DFT results

At the DFT (PBEsol) level, BaHfLaO6Sc (R3, #146) (remark: doubtful: the cell and its end members may not have kept one structure) shows an energy of mixing ΔE_mix (reference states: BaLa2HfO6 and BaSc2HfO6, both in space group R3) of -10.45 meV/atom.